{"compound": "R-Nb2O5", "space_group": "C2/m", "method": "r2SCAN", "remark": "doubtful: two programs disagree under PBEsol", "⟨dNN⟩ [Å]": 1.855, "shortest O–neighbor distance in the first coordination shell [Å]": 1.774}
{"compound": "Sr2ScAuO6", "space_group": "Fm-3m", "method": "LDA", "remark": "doubtful: it includes the strain energy of another functional's geometry", "enthalpy of formation [eV atom⁻¹]": -2.50}
{"compound": "ScGeSe3", "space_group": "Cmc21", "system": "ε_biax = +0.5% in the (010) plane", "method": "rVV10", "D(E) averaged from about 0.2 eV below to about 0.2 eV above EF [states/eV per atom]": 0.338, "total energy per atom referenced to zero strain [meV/atom]": 0.383, "average in-plane stress (σxx + σyy)/2 (tensile > 0) [GPa]": 0.489}
{"compound": "zirconium monoboride", "space_group": "Cmcm", "method": "r²SCAN-L", "D(E) averaged from about 0.2 eV below to about 0.2 eV above EF [states/eV per atom]": 0.717, "average Fermi velocity [10⁵ m/s]": 3.532}
{"compound": "HfTi4S4Se6", "space_group": "P3m1", "system": "-1.2% uniaxial strain along [1-100]", "method": "rVV10", "D(E) averaged from about 0.4 eV below to about 0.4 eV above EF [states/eV per atom]": 0.379, "total energy per atom referenced to zero strain [meV/atom]": 1.001, "uniaxial stress σ (positive in tension) [GPa]": -1.253}
{"compound": "ScAlN2", "space_group": "P3m1", "system": "ε_biax = -0.8% in the (0001) plane", "method": "r2SCAN", "unit-cell parameter a [Å]": 3.279, "c-axis lattice parameter [Å]": 10.56, "D_calc [g/cm³]": 3.377, "⟨dNN⟩ [Å]": 1.950, "shortest Sc–neighbor distance in the first coordination shell [Å]": 2.022, "longest center-to-vertex distance in the Sc coordination polyhedron [Å]": 2.157}
{"compound": "Sc3In3Ga2N8", "space_group": "P2/m", "system": "ε_biax = -2.4% in the (010) plane", "method": "PET-OMat-S+D3(BJ) (machine-learned potential)", "total energy per atom referenced to zero strain [meV/atom]": 16.05, "average in-plane stress (σxx + σyy)/2 (tensile > 0) [GPa]": -9.642}
{"compound": "BaTl2S2Se2", "space_group": "Cccm", "method": "r2SCAN", "D_calc [g/cm³]": 5.862, "⟨dNN⟩ [Å]": 2.665, "unit-cell parameter a [Å]": 6.882, "unit-cell parameter b [Å]": 11.25, "c-axis lattice parameter [Å]": 11.24, "mean bond length between the Tl site and its 4 nearest neighbours [Å]": 2.637}